Ag3SnCl8 [C222] was studied in r²SCAN+rVV10, where its average phonon frequency ⟨ω⟩ equals 143 cm-1, its Debye temperature θD from the average phonon frequency equals 275 K, its widest phononic band gap equals 19 cm-1, its vibrational energy at 0 K equals 26.6 meV per atom and its constant-volume specific heat capacity at 298 K equals 0.392 J/g·K.
ilmenite-type CuVO₃ [R3̄] was studied in r2SCAN, where its mean vibrational wavenumber of the Cu sublattice equals 141 cm-1, its mean vibrational wavenumber of the V sublattice equals 327 cm-1 and its mean vibrational wavenumber of the O sublattice equals 432 cm-1.
Within r2SCAN, RbV5S8 [Cm] is found to have a mean vibrational wavenumber of the Rb sublattice of 81 cm-1, a mean vibrational wavenumber of the V sublattice of 211 cm-1 and a mean vibrational wavenumber of the S sublattice of 262 cm-1.
Within r²SCAN+U, TbCoO3 [Pnma] is found to have a mean vibrational wavenumber of the Tb sublattice of 143 cm-1, a mean vibrational wavenumber of the Co sublattice of 327 cm-1 and a mean vibrational wavenumber of the O sublattice of 469 cm-1.
Within r²SCAN+rVV10, MnV₂Se₄S₂ [R3m] is found to have a mean vibrational wavenumber of the Mn sublattice of 201 cm-1, a mean vibrational wavenumber of the V sublattice of 255 cm-1, a mean vibrational wavenumber of the Se sublattice of 161 cm-1 and a mean vibrational wavenumber of the S sublattice of 212 cm-1.
Within r2SCAN, Mg2RuH4 [Cmcm] is found to have a mean vibrational wavenumber of the Mg sublattice of 245 cm-1, a mean vibrational wavenumber of the Ru sublattice of 194 cm-1 and a mean vibrational wavenumber of the H sublattice of 1063 cm-1.
Sr₂CaSnSe₄ [P2/m] was studied in r²SCAN+rVV10, where its mean vibrational wavenumber of the Sr sublattice equals 118 cm-1, its mean vibrational wavenumber of the Ca sublattice equals 164 cm-1, its mean vibrational wavenumber of the Sn sublattice equals 78 cm-1 and its mean vibrational wavenumber of the Se sublattice equals 118 cm-1.
RbLiZn₂O₃ [P4₂/mnm] was studied in r2SCAN, where its mean vibrational wavenumber of the Rb sublattice equals 96 cm-1, its mean vibrational wavenumber of the Li sublattice equals 484 cm-1, its mean vibrational wavenumber of the Zn sublattice equals 184 cm-1 and its mean vibrational wavenumber of the O sublattice equals 391 cm-1.